Compound, Space group, experiment, Theory, Result
CsCuO, I4₁/acd, -, r²SCAN+U, density 4.65 g/cm³
Ba₈Hf₃Zr₅O₂₄, Pm3̄m, -, DFT-r2SCAN, density 6.96 g/cm³; energy relative to competing phases 0 meV/atom; cohesive energy per atom 6.91 eV per atom
TiW₇, P4/mmm, -, DFT-r2SCAN, density 17.50 g/cm³; energy relative to competing phases 0 meV/atom; cohesive energy per atom 7.62 eV per atom; DOS at the Fermi level 0.35 per eV per atom
borazine (B₃N₃H₆), -, "density 1.115 g/cm³ (tetragonal, 115 K, calculated from lattice parameters)", r²SCAN+rVV10, density 1.23 g/cm³; energy relative to competing phases 125 meV/atom; cohesive energy per atom 4.52 eV per atom
cubic BN, -, density 3480 kg/m³ (cubic (β)), DFT (LDA), density 3.59 g/cm³; energy relative to competing phases -1364 meV/atom
CaAl2Si2-type BaCd₂As₂, P3̄m1, -, r²SCAN+rVV10, density 6.25 g/cm³; energy relative to competing phases -87 meV/atom; cohesive energy per atom 3.00 eV per atom
CaGa₂P₂, P2/m, "CaGa2P2 (hexagonal, P63/mmc): density 3.853 g/cm³ (single crystal, 200 K, X-ray density)", DFT-r2SCAN, density 3.83 g/cm³; energy relative to competing phases 15 meV/atom; cohesive energy per atom 3.71 eV per atom
Re₄Al₃, R3̄, -, DFT-r2SCAN, density 13.86 g/cm³; energy relative to competing phases 301 meV/atom; cohesive energy per atom 5.88 eV per atom; DOS at the Fermi level 0.83 per eV per atom
PbMo6S8, R-3, density 6.18 g/cm³ (Chevrel), DFT-r2SCAN, density 5.99 g/cm³; energy relative to competing phases -14 meV/atom; cohesive energy per atom 4.81 eV per atom; DOS at the Fermi level 0.54 per eV per atom
Sc₅ZrN₆, C2/m, -, DFT-r2SCAN, density 4.83 g/cm³; energy relative to competing phases -1 meV/atom; cohesive energy per atom 6.73 eV per atom; DOS at the Fermi level 0.13 per eV per atom
BaPtH3, C2/c, -, r²SCAN+rVV10, density 7.58 g/cm³; energy relative to competing phases 29 meV/atom; cohesive energy per atom 3.72 eV per atom
TiPdPb, Fmm2, -, DFT-r2SCAN, density 9.78 g/cm³; energy relative to competing phases 40 meV/atom; cohesive energy per atom 4.21 eV per atom
HfZnAl₂, P4/mmm, -, DFT-r2SCAN, density 7.58 g/cm³; energy relative to competing phases -11 meV/atom; cohesive energy per atom 4.20 eV per atom; DOS at the Fermi level 0.24 per eV per atom
Ag₂Ni₃(TeO₆)(TeO₃), P1, -, r²SCAN+U, density 6.55 g/cm³
CsB₃Se₅, P2₁2₁2₁, -, r²SCAN+rVV10, density 3.93 g/cm³; energy relative to competing phases 32 meV/atom; cohesive energy per atom 4.15 eV per atom
Ta₂NbB₂, P4/mbm, -, DFT-r2SCAN, density 12.57 g/cm³; energy relative to competing phases 4 meV/atom; cohesive energy per atom 7.67 eV per atom; DOS at the Fermi level 0.24 per eV per atom
AlSb, P4₂/mnm, "AlSb (F-43m): density 4.26 g/cm³ (300 K), cohesive energy 160 kcal/mol", r²SCAN+rVV10, density 4.03 g/cm³; energy relative to competing phases 84 meV/atom; cohesive energy per atom 3.42 eV per atom
Li₂ZnTiO₄, Pmn2₁, -, r²SCAN+U, density 3.59 g/cm³; energy relative to competing phases 33 meV/atom
CuNb₂AsS₂, R3m, -, DFT-r2SCAN, density 6.36 g/cm³; cohesive energy per atom 5.10 eV per atom; DOS at the Fermi level 0.154 per eV per atom
PtB, P6₃/mmc, "density 17.25 g/cm³ (hexagonal, theoretical density from lattice)", DFT-r2SCAN, density 15.54 g/cm³; energy relative to competing phases 280 meV/atom; cohesive energy per atom 5.87 eV per atom; DOS at the Fermi level 0.43 per eV per atom
AgZnSe2, P-4m2, -, DFT-r2SCAN, density 5.69 g/cm³; energy relative to competing phases 103 meV/atom; cohesive energy per atom 2.73 eV per atom; DOS at the Fermi level 0.48 per eV per atom
RaSnS₃, P6₃/mmc, -, r²SCAN+rVV10, density 5.55 g/cm³; cohesive energy per atom 4.15 eV per atom
SrPbIn₄I₈, I4̄, -, r²SCAN+rVV10, density 5.56 g/cm³; cohesive energy per atom 2.78 eV per atom
Ag₆MgGe₂O₆, P3̄1m, -, DFT-r2SCAN, density 7.76 g/cm³; cohesive energy per atom 4.11 eV per atom; DOS at the Fermi level 0.061 per eV per atom